Computed values

PBEsol ΔSCF on r2SCAN geometries gives a defect pair of a F substitutional on O and an interstitial H atom in wurtzite BeO (P6₃mc) (charge 0, atom: F with 2 Be at 1.55 to 1.56 Å, part of the defect) (remark: such values missed their lab check, which had only other elements) a F 1s core-level shift with respect to F_O in the +1 charge state of -2.07 eV.